A surface Ni atom (bonded to 6 Al and 4 Ni, and to C of the adsorbate; 0.1 Å below the adsorbate-free surface's top heavy atom; one of 2 alike) beside reacted GaEt3 (split into C4H10Ga (on Al and Ni) and C2H5 (on Al and Ni)) on bare NiAl(110) surface (adsorbed at a surface density of 1.08 × 10¹⁴ per cm²) was studied in r2SCAN on r2SCAN+rVV10 geometries (remark: other products may be lower), where its Bader atomic charge q(Ni) in the electronic ground state equals -1.34 e and its Q_Bader of Ni (final state, incl. core-hole charge) equals -0.57 e.